compound	symmetry	case	theory	surface energy [J/m²]
copper magnesium indium sulfide (Cu2MgIn2S5)	#8	(2 0 -1) facet	r2SCAN+rVV10	0.74